Calculated properties

compound, space group, system, theory, remark, result
inward diffusion of H at the Mo(110) surface, -, "the most weakly bound atom of an adsorbed layer of 14.3 H atoms/nm² (8 per cell), with the others left on the surface, from its most stable site up to 2.15 Å deep to that 2.15 to 4.3 Å deep", rev-vdW-DF2, not checked against measurements, overall energy barrier without zero-point correction 0.44 eV; change in the energy barrier on including zero-point energy -0.04 eV; preexponential factor A at 300 °C 1.1e+13 s⁻¹
clean W(110), -, "one impact of a neutral 15 eV Ar atom, perpendicular incidence, nominal impact point 0.1 Å from the midpoint of the top layer's widest interatomic gap, incidence axis 1.57 and 1.73 Å from W atoms in that layer, Ts = 0 K, depth zero at the host's topmost atom and increasing into the bulk", r2SCAN molecular dynamics, "one trajectory, not a mean", ΔE_pot at 1.3 fs -0.03 eV; ΔE_pot at 8.9 fs 0.04 eV; ΔE_pot at 16.6 fs 0.46 eV; ΔE_pot at 24.5 fs 1.81 eV; ΔE_pot at 33 fs 5.31 eV; ΔE_pot at 44.5 fs 12.20 eV
melt-quenched amorphous InGaZnO₄ (quench rate 270 K/ps), -, "24 Zn atoms, non-defective cell, melt-quench realization 6", DFT (r2SCAN), not checked against measurements; a learned potential made the glass, "site-averaged Zn 1s binding energy shift ΔEB neglecting final-state effects for the 19 atoms with a first coordination shell of 4 O, relative to the overall Zn average -0.02 eV; site-averaged Zn 1s binding energy shift ΔEB neglecting final-state effects for the 4 atoms with a first coordination shell of 5 O, relative to the overall Zn average -0.08 eV"
amorphous indium gallium zinc oxide with an atomic ratio of In:Ga:Zn = 5:1:3, -, hydroxyl's O at interstitial H (charge +1), HSE06 ΔSCF on r2SCAN geometries, "a learned potential made the glass; without the cell's charged background, about 0.2 eV higher per unit of positive charge; some sites aren't minima in HSE06; some sites include a lasting rearrangement of the glass", "average O 1s chemical shift from the mean oxygen binding energy in the defect-free film (16 sites) 1.43 eV; minimum ΔEB(O 1s) over 16 sites, referenced to the mean for O in the defect-free film 0.68 eV; O 1s BE shift vs. the defect-free film's O mean (highest of 16 sites) 2.08 eV; relative O 1s binding energy (O mean in the defect-free film set to zero), mean across the 6 sites with 2 In + 1 Zn coordination 1.42 eV; site-averaged O 1s CLS in 3-fold indium coordination (5 sites, site BE minus mean O BE in the defect-free film) 1.41 eV"
epitaxial Ta strained to the in-plane lattice of Ir(100), -, -, r2SCAN+rVV10, this method missed its lab check on wetting, "incremental formation energy per atom of layer 1 vs. unstrained bulk metal (negative values indicate wetting) -0.46 eV; per-atom energy of added monolayer 2 with the unstrained bulk metal as zero -0.14 eV; per-atom energy of added monolayer 3 with the unstrained bulk metal as zero 0.22 eV; γ(1 ML/substrate) − γ(bare substrate), with μ_metal = E_bulk -1.00 J/m²; Eb per atom at 1 ML vs. free atoms (positive = bound) 8.77 eV; energy per film atom to move the first monolayer from on top of the substrate to just below its top layer -0.99 eV"
"Si(001)-(2×1):H surface, apart from the reacting sites", -, "reaction H* + Cl* → HCl(g) (recombinative desorption) at the two atoms of one dimer (Si-H and Ge-Cl), slab model with a 2.36 nm² lateral cell", r2SCAN+rVV10, -, "ZPE correction to the reaction energy, with separated products as the final state -0.07 eV"
"amorphous Si₃N₄, surface groups: 4.3 NH₂/nm² + 4.3 NH/nm²", -, "reaction N-H* + HfCp(NMe2)3 → N-Hf(C5H5)(NMe2)2* + HNMe2 (HfCp(NMe2)3 = (cyclopentadienyl)tris(dimethylamido)hafnium) at a full inhibitor layer of butylamine (bound by BuNH2 → C4H11N*; 1.7 per nm²), less one molecule per cell,, 1.16 nm² supercell, gas pressure 10 Pa", transition-state theory on optB88-vdW//r2SCAN+rVV10, not checked against measurements; its edge-sharing tetrahedra may be unusually reactive; one patch of a glass that a learned potential made; the slab has a lower form; with estimated vibrations, log10[k(250 °C)/s⁻¹] for the adsorbed precursor state reacting 0.9
α-PbO₂-type TiO₂ with 1 La and 1 V both substituting for Ti per 8 formula units, -, "minimum-energy configuration among those examined, symmetry P1, at zero applied stress", r2SCAN+rVV10, not checked against measurements; the α-PbO2-type cell is partly reconstructed; the α-PbO2-type cell's phonons weren't tested, smallest lattice constant 4.707 angstrom; middle lattice parameter 4.938 angstrom; length of the longest cell axis 5.623 angstrom; volume per f.u. 32.66 Å³; maximum atomic displacement from ideal positions 0.51 angstrom
SiMe3F adsorbed on bare C54-TiSi2(001), -, "molecular adsorbate, areal density 0.64 nm⁻²", r2SCAN+rVV10, "the thin slab distorts; the surface is metastable, as it has a lower form; at best metastable, as a reacted form is lower in r2SCAN+rVV10", shortest bond from adsorbate F to surface Ti 2.14 angstrom; largest adsorption-induced change in Si-F bond length 0.052 angstrom
Σ51 [11̄0](117) symmetric tilt boundary in a bicrystal of fcc iridium, -, -, RPBE, not checked against measurements, work of separation (W_sep) 3.88 J/m²
amorphous Al2O3 with 7.2 OH per nm², -, "etch step *Al + *OH + HBr(g) → *Al-Br + H2O(g) (HBr turning OH into H2O), 1.11 nm² cell", ωB97M-V//r2SCAN+rVV10, "not checked against measurements; a higher saddle may lie on the way; a lower path may exist; one patch of a glass that a learned potential made; other bonds change too; the saddle covers only a later part of the step; the surface is metastable, as it has a lower form", activation barrier from the start of the path 0.02 eV; saddle-point energy relative to the separated reactants -0.61 eV
Bi₃Sr₄, I4̄3d, structure optimized with r2SCAN, PBEsol + Boltzmann transport with a constant mean free path, "the same calculation in r2SCAN missed its lab check; without dispersion, so weakly bound layers or chains may lie too far apart", "295 K ordinary Hall coeff. (low field, − for electrons, + for holes) 16.6 ×10⁻¹⁰ m³/C"
gaseous PdO(OH), -, name: hydroxooxopalladium, PBE0-D3(BJ)//ωB97X-D3(BJ), "the doublet is spin-contaminated, so the true gap may differ much", change in electronic energy from quartet to doublet 0.22 eV
gas-phase dissociation AlH(SiMe3)⁺ → AlH⁺ + SiMe3, -, -, ωB97M-V//ωB97X-D3(BJ), not checked against measurements, reaction energy for dissociation at 0 K 3.71 eV
titanium trialuminide (TiAl₃), I4/mmm, "vacancy-mediated Hf diffusion, at an Al lattice site with a paired Al vacancy, rich limits bounded by the pure elements or by spontaneously forming vacancies, no competing compounds included", optB86b-vdW on r2SCAN geometries, the same calculation in r2SCAN missed its lab check; an upper bound; diffusion in real samples may be far faster, "activation energy of diffusion with equilibrium vacancies, Ti-rich 2.83 eV; activation energy of diffusion with equilibrium vacancies, Al-rich 3.37 eV"
amorphous oxide of In and Zn in the atomic ratio 2:1, -, "Zn atom (bonded to 4 O at 1.87 to 2.06 Å), non-defective cell, melt-quench realization 1", DFT (r2SCAN), such values missed their lab check; a learned potential made the glass, nuclear quadrupole coupling constant C_Q of ⁶⁷Zn -26.5 MHz; ηQ 0.39